Simulation summary

r2SCAN+rVV10 run on Hf0.5Zr0.5O2 (polar orthorhombic, Pca2_1) co-doped with La on 6.25% and Si on 3.12% of cation sites, with charge-compensating vacancies on 1.56% of the O sublattice, stress-free, one quasi-random Zr15Hf14La2SiO63 cell finished: ρ = 7.834 g cm⁻³, effective polar optical phonon frequency = 293 cm⁻¹
rev-vdW-DF2 run on solid Rh(C5Me5)(cod), molecular crystal, space group P21/c, 4 formula units per primitive cell, hypothetical packing copied from the Co analogue finished: mass density = 1.492 g cm⁻³, lattice parameter along the unique axis = 9.375 Å, wavenumber of the lowest-lying optical phonon at the Brillouin zone center = 32 cm⁻¹
r2SCAN+rVV10 run on wurtzite AlN alloyed with Li and P at 12.5% and 12.5% of the cation sites, respectively, stress-free, one quasi-random Al36Li6P6N48 cell finished: ρ = 3.160 g cm⁻³, effective polar phonon frequency normal to the c axis = 591 cm⁻¹, effective frequency of polar phonons polarised along c = 538 cm⁻¹
PBEsol run on IrSi (Pnma), randomly placed Ir atoms on Si sites, 3.0 per 100 lattice sites, or 6% of the Si sites (remark: a cell changed shape, which a film might not allow) finished: mass density = 13.4 g cm⁻³, volume dilatation referred to a perfect lattice of as many sites (uncertain by no less than 0.5 percentage points) = 1.4 %
r2SCAN+rVV10 run on Ba-doped monoclinic ZrO2 (P21/c) with Ba on 6.25% of cation sites and charge-compensating vacancies on 3.12% of O sites, clamped to the polar phase's (111) plane at +2% biaxial strain, in its own lowest orientation, one quasi-random Zr30Ba2O62 cell finished: ρ = 6.001 g cm⁻³, effective polar optical phonon frequency = 327 cm⁻¹
r2SCAN+rVV10 run on monoclinic (P21/c) HfO2 where V occupies 3.12% of the cation sites and N occupies 1.56% of the anion sites, stress-free, one quasi-random Hf31VO63N cell finished: ρ = 10.044 g cm⁻³, effective polar optical phonon frequency = 343 cm⁻¹
r2SCAN+rVV10 run on Ce-doped t-HfO2 (P42/nmc, 6.25% Ce on cation sites), clamped to the polar phase's (111) plane at -3% biaxial strain, in its own lowest orientation, one quasi-random Hf30Ce2O64 cell (remark: the tetragonal cell is distorted, and is tetragonal only on average) finished: ρ = 10.056 g cm⁻³, effective polar optical phonon frequency = 309 cm⁻¹
r2SCAN+rVV10 run on La-doped wurtzite GaN with La on 16.7% of cation sites, (0001) film at 0% biaxial strain, one quasi-random Ga40La8N48 cell finished: ρ = 6.244 g cm⁻³, effective polar phonon frequency normal to the c axis = 458 cm⁻¹, effective frequency of polar phonons polarised along c = 427 cm⁻¹